Computed values

## oxygen vacancy in 2:1:3 amorphous In-Ga-Zn oxide (In:Ga:Zn cation ratio), 162-atom model no. 5
DD-PBE0 + transition-state theory with r2SCAN prefactors results
remark: a learned potential made the glass; not checked against measurements
activation energy of the defect diffusion coefficient, charge +2, 100–400 °C: 1.37 eV
common logarithm of the pre-exponential diffusion constant D₀ in cm² s⁻¹, charge state +2, 100 to 400 °C: -2.4

## an O vacancy in amorphous InGaZnO4 of low density (5.53 g/cm³), 168-atom sample no. 1
HSE06 + transition-state theory with r2SCAN prefactors results
remark: a learned potential made the glass; not checked against measurements
activation energy of the defect diffusion coefficient, charge +2, 100–400 °C: 1.43 eV
common logarithm of the pre-exponential diffusion constant D₀ in cm² s⁻¹, charge state +2, 100 to 400 °C: -1.7

## oxygen vacancy in 3:1:2 amorphous In-Ga-Zn oxide (In:Ga:Zn cation ratio), averaged over samples
HSE06 (relaxed in HSE06) + transition-state theory with r2SCAN prefactors results
remark: a learned potential made the glass; not checked against measurements
activation energy of the defect diffusion coefficient, charge +2, 100–400 °C: 1.46 eV

## interstitial H in amorphous In-Ga-Zn oxide (In:Ga:Zn = 2:1:2), 161-atom sample no. 6
r2SCAN + transition-state theory results
remark: a learned potential made the glass; the activation energy is too high, to judge by measurements
activation energy of the defect diffusion coefficient, charge +1, 100–400 °C: 1.32 eV
common logarithm of the pre-exponential diffusion constant D₀ in cm² s⁻¹, charge state +1, 100 to 400 °C: -1.3

## O-vacancy defect in an a-In-Zn-O film composition of In:Zn = 5:1 (atomic), averaged over samples
HISS + transition-state theory with r2SCAN prefactors results
remark: a learned potential made the glass; not checked against measurements
activation energy of the defect diffusion coefficient, charge +2, 100–400 °C: 1.34 eV

## interstitial H in amorphous In-Zn oxide (In:Zn = 2:1), 168-atom sample no. 7
HSE06 (relaxed in HSE06) + transition-state theory with r2SCAN prefactors results
remark: a learned potential made the glass; the activation energy is too high, to judge by measurements
activation energy of the defect diffusion coefficient, charge +1, 100–400 °C: 1.23 eV
common logarithm of the pre-exponential diffusion constant D₀ in cm² s⁻¹, charge state +1, 100 to 400 °C: -2.0

## hydrogen interstitial defect in amorphous In-Ga-Zn oxide of metal composition In:Ga:Zn = 2:2:1, averaged over samples
DD-PBE0 + transition-state theory with r2SCAN prefactors results
remark: a learned potential made the glass; the activation energy is too high, to judge by measurements
activation energy of the defect diffusion coefficient, charge +1, 100–400 °C: 1.29 eV

## hydrogen interstitial defect in amorphous In-Ga-Zn oxide of metal composition In:Ga:Zn = 4:2:3, 168-atom model no. 4
HSE06 + transition-state theory with r2SCAN prefactors results
remark: a learned potential made the glass; the activation energy is too high, to judge by measurements
activation energy of the defect diffusion coefficient, charge +1, 100–400 °C: 1.64 eV
common logarithm of the pre-exponential diffusion constant D₀ in cm² s⁻¹, charge state +1, 100 to 400 °C: -0.4